Task: estimate the DFT (LDA) result for NaCrTiS4 (Cm) (at 2.5 GPa).
Answer: largest local spin magnetic moment μ_spin 2.519 μB